{"formula": "protolysis of cyclopentadienyl(nitrosyl)nickel by N2H4 in the gas phase, giving Ni(NH2NH)(NO) and cyclopentadiene", "xc": "ωB97M-V//ωB97X-D3(BJ)", "remark": "this method missed its lab check on activation energies; spin-contaminated", "enthalpy of the singlet transition state relative to the separated reactants at 298 K [kJ mol⁻¹]": 138.8}
{"formula": "the gas-phase ligand exchange PtH2(CH3)Cp + SiH4 → PtH3Cp + SiH3CH3", "xc": "CCSD(T)//ωB97X-D3(BJ)", "remark": "not checked against measurements; part of the path wasn't followed, so the barrier may be higher; a far lower saddle may exist; its basis overbinds saddles with such heavy atoms, so the barrier is probably too low", "enthalpy of the singlet transition state relative to the separated reactants at 298 K [kJ mol⁻¹]": 174.9}